Calculated properties

Q: What does r2SCAN+rVV10 give for Bi_4/β-Si₃N₄(0001) (bare surface) (lowest-energy flat-lying configuration) (remark: the surface is metastable, as it has a lower form)?
A: The minimum Bi-Bi interatomic distance in the cluster is 3.18 Å, the shortest distance to a surface N atom is 2.17 Å, the net atomic charge summed over the cluster, Bader method is 1.81 e, the Hirshfeld net spin population N↑ − N↓ of the cluster is 0.0 μB and the cluster adhesion energy referenced to the unrelaxed gas-phase cluster in its supported shape (positive means bound) is 10.08 eV.